| Formula | Case | Theory | Remark | Ground-state intrinsic atomic orbital (IAO) charge on the oxygen atom [e] |
|---|---|---|---|---|
| Al2O3 on gallium-terminated (001) GaAs | O atom (bonded to 2 Al at 1.82 to 1.91 Å and 1 Ga at 1.95 Å; 3.6 Å from the defect's centre; 1.2 Å into the amorphous Al2O3 from the interface) at a Ga dangling bond (backed by two As and one O) with added Cl (charge 0; 0.2 Å into the GaAs from the interface) in a stack | HSE06 hybrid DFT | one small model of the interface | -0.84 |